DFT results

| Crystal | Case | Functional | Remark | Result |
|---|---|---|---|---|
| stack of Al2O3 on In-terminated InP(001) | interface 2, the lower cation-terminated (001) face of InP against Al2O3 | HISS | one small model of the interface; the same calculation in HSE06 missed its lab check | valence band offset, E_VBM(InP) − E_VBM(a-Al₂O₃) 1.76 eV; ΔEC = EC(a-Al₂O₃) − EC(InP) 3.05 eV |
| stack of SiO2 on 4H-SiC(11-20) | interface 2 | HISS | one small model of the interface; the same calculation in HSE06 missed its lab check | valence band offset (VBM of 4H-SiC less that of amorphous SiO2) 2.43 eV; conduction band offset (CBM of amorphous SiO2 less that of 4H-SiC) 2.44 eV |
| a stack of pseudomorphic In0.5Ga0.5P on GaAs(001) | interface 1 | TASK | the alloy is an ordered stand-in; the same calculation in HSE06 missed its lab check | valence band offset (VBM of GaAs less that of In0.5Ga0.5P) 0.33 eV |
| stack of pseudomorphic Si on Si0.75Ge0.25(001) | interface 1 | TASK | the same calculation in HSE06 missed its lab check | valence band offset (VBM of Si0.75Ge0.25 less that of Si) 0.14 eV |
| stack of SiO2 on Si0.75Ge0.25(110) strained to Si | interface 2 | r²SCAN | one small model of the interface; the same calculation in HSE06 missed its lab check | valence band offset, E_VBM(Si₀.₇₅Ge₀.₂₅) − E_VBM(a-SiO₂) 3.27 eV; ΔEC = EC(a-SiO₂) − EC(Si₀.₇₅Ge₀.₂₅) 2.55 eV |
| Si₂N₂O/Si(001) heterostructure | interface 2 | TASK | one small model of the interface; the same calculation in HSE06 missed its lab check | height of the Si valence band maximum above that of amorphous Si₂N₂O 1.65 eV; ΔEC = EC(a-Si₂N₂O) − EC(Si) 2.64 eV |
| stack of amorphous SiO2 on β-Ga2O3(001) | interface 2 | HSE | one small model of the interface; this method missed its lab check | valence band offset (VBM of β-Ga2O3 less that of amorphous SiO2) -0.05 eV; conduction band offset (CBM of amorphous SiO2 less that of β-Ga2O3) 3.33 eV |
| stack of orthorhombic Hf0.5Zr0.5O2(100) on amorphous SiO2 | interface 2 | TASK | one small model of the interface; the same calculation in HSE06 missed its lab check | valence band offset (VBM of orthorhombic Hf0.5Zr0.5O2 less that of amorphous SiO2) 0.44 eV; conduction band offset (CBM of amorphous SiO2 less that of orthorhombic Hf0.5Zr0.5O2) 2.86 eV |